Q: What does PBE0-D3(BJ)//ωB97X-D3(BJ) give for gaseous WO2F2 (name: difluorodioxotungsten) (remark: not checked against measurements)?
A: The vertical ionization potential is 12.07 eV, the IP_ad is 11.76 eV, the vertical first electron affinity is 0.56 eV, the electron affinity E(optimized neutral) − E(optimized anion) is 1.66 eV and the vertical photodetachment energy of the anion is 2.77 eV.

Task: estimate the DD-r²SCAN result for a Te–Au defect pair (Te_Si–Au_Si) in Si (silicon) (spin-polarized, total moment 1 μB at charge state 0 and 0 μB at charge state -1) (remark: such values missed their lab check).
Answer: lattice relaxation energy in charge state 0, starting from the relaxed structure of charge state -1 0.14 eV, Huang–Rhys factor S for relaxation in charge state 0 from the geometry of charge state -1 9.3, effective phonon energy ħΩ in charge state 0, along the 0/-1 configuration coordinate 16 meV, lattice relaxation energy in charge state -1, starting from the relaxed structure of charge state 0 0.13 eV, Huang–Rhys factor S for relaxation in charge state -1 from the geometry of charge state 0 8.9 and effective phonon energy ħΩ in charge state -1, along the 0/-1 configuration coordinate 15 meV

Q: What does LAK + Landauer transport give for the bcc Mo(110) / one sheet of graphene / hcp Ru(0001) junction (listed from the bottom up, matched at 17:24:18 surface cells, strained by up to 2.6%, each crystal's close-packed rows turned from the last one's by 5° then 29°, taking the sheet's zigzag rows) (remark: the same calculation in r2SCAN missed its lab check on sharp joins of pure metals; an idealized interface; a layer is distorted or partly rebuilt)?
A: The specific resistance is 3.14 fΩ m², the average electron reflection coefficient, incident from the bottom Mo is 77.0 %, the average electron reflection coefficient, incident from the top Ru is 84.7 % and the Landauer–Büttiker conductance per unit area is 0.2575 ×10¹⁵ S/m².

Task: estimate the RPBE on rescaled rev-vdW-DF2 geometries result for substitutional O at the Zr site 1.1 Å below the Si-terminated ZrSi2(021) surface (axes c < a < b, O relaxes off the site) (remark: the same calculation in rev-vdW-DF2 missed its lab check on pure metals; metastable, as the impurity lies over 1 eV lower away from the site).
Answer: reaction energy for substituting O for Zr, consuming H2O(g) and releasing H2(g) and Zr(s) 3.67 eV and E_seg (vs. equivalent site 4.6 Å deep, negative when this site is preferred) -0.82 eV